DFT results

Q: What does r²SCAN give for the (111) surface of Rh2CuGa in Fm-3m (half a plane of Rh termination above Cu)?
A: The work function is 4.61 eV.